{"formula": "ZrNb2Si2C5", "sg": "P3m1", "case": "P3m1 order with 10% unlike pairs", "xc": "PET-OMat-S (machine-learned potential)", "energy relative to the P3m1 order with 20% unlike pairs [meV/atom]": -2.801}